With r²SCAN with HSE06 band edges, we obtain for a Sb-on-Sn substitution in stannite-type Ag$_2$ZnSnS$_4$ a (+/0) thermodynamic transition level above the valence band edge of 0.79 eV, a (+/0) thermodynamic transition level below the conduction band edge of 0.55 eV, a (0/-) thermodynamic transition level above the valence band edge of 1.22 eV and a (0/-) thermodynamic transition level below the conduction band edge of 0.13 eV.
Calculations on Er on Zn's site in MgZnSe2 (P-4m2) with r²SCAN+rVV10 with HSE06 band edges (remark: further charges may be stable; 4f levels left out) yield a (+/0) thermodynamic transition level above the valence band edge of 2.90 eV and a (+/0) thermodynamic transition level below the conduction band edge of 0.04 eV.